First-principles data

Task: estimate the r2SCAN+U result for triclinic Cr$_{2}$O$_{11}$S$_{2}$ (P-1).
Answer: mass density 3.22 g/cm^3

Q: What does r2SCANh give for Nowotny–Juza lithium zinc arsenide?
A: The average volume per atom is 17.2 A^3/atom.

Task: estimate the r²SCAN result for NaEuPO4 (I-4).
Answer: highest magnetic moment on any atom 6.82 μB, magnetic polarization J 0.85 T and energy of the lowest non-ferromagnetic order relative to the ferromagnetic state 1 meV per magnetic atom

Task: estimate the HSE06+D3 result for monoclinic ZnSbO$_{2}$F (P2$_{1}$).
Answer: calculated smallest valence-to-conduction band separation at the same k-point 4.29 eV, mass density 5.15 g/cm^3 and decomposition energy (negative if stable) 73 meV atom⁻¹